With rev-vdW-DF2, we obtain for NbMoSn2S5Se3 (space group Cm) a mean nearest-neighbour (NN) distance of niobium for a coordination number of 6 of 2.514 angstrom and a mean nearest-neighbour (NN) distance of molybdenum for a coordination number of 6 of 2.500 angstrom.

With DFT (PBEsol), we obtain for Cr2TaNbO8 (space group Imm2) a mean nearest-neighbour (NN) distance of niobium for a coordination number of 6 of 1.988 angstrom.

Calculations on Nb2Br5Cl3 (space group Cm) with PBE+D3(BJ) yield a mean nearest-neighbour (NN) distance of niobium for a coordination number of 6 of 2.505 angstrom.

Calculations on TaNb3N4 (space group C2) with DFT (PBE) yield a mean nearest-neighbour (NN) distance of niobium for a coordination number of 6 of 2.242 angstrom and a mean nearest-neighbour (NN) distance of tantalum for a coordination number of 6 of 2.232 angstrom.

Calculations on YScNb2O8 (space group P2) with r2SCAN meta-GGA yield a mean nearest-neighbour (NN) distance of niobium for a coordination number of 6 of 2.016 angstrom.

With DFT (PBE), we obtain for Nb3Zr2N5 (space group C2/m) a mean nearest-neighbour (NN) distance of niobium for a coordination number of 6 of 2.245 angstrom.

With DFT (PBEsol), we obtain for Ta2NbC3 (space group Immm) a mean nearest-neighbour (NN) distance of niobium for a coordination number of 6 of 2.232 angstrom.

With DFT (PBE), we obtain for NbSb2O7F (space group Cmmm) a mean nearest-neighbour (NN) distance of niobium for a coordination number of 6 of 1.993 angstrom.

Calculations on Sr4HfNb3O12 (space group P-1) with DFT (PBEsol) yield a mean nearest-neighbour (NN) distance of niobium for a coordination number of 6 of 2.021 angstrom.

Calculations on Ta3NbP4 (space group C2) with DFT (PBEsol) yield a mean nearest-neighbour (NN) distance of niobium for a coordination number of 6 of 2.520 angstrom and a mean nearest-neighbour (NN) distance of tantalum for a coordination number of 6 of 2.520 angstrom.

Calculations on SrTaNb2C6 (space group Cm) with DFT (PBE) yield a mean nearest-neighbour (NN) distance of niobium for a coordination number of 6 of 2.260 angstrom and a mean nearest-neighbour (NN) distance of tantalum for a coordination number of 6 of 2.228 angstrom.

Calculations on TaNb2VP4 (space group Cm) with DFT (PBEsol) yield a mean nearest-neighbour (NN) distance of niobium for a coordination number of 6 of 2.505 angstrom and a mean nearest-neighbour (NN) distance of vanadium for a coordination number of 6 of 2.422 angstrom.

With DFT (PBE), we obtain for TaNb3O8 (space group C2/m) a mean nearest-neighbour (NN) distance of niobium for a coordination number of 6 of 2.069 angstrom.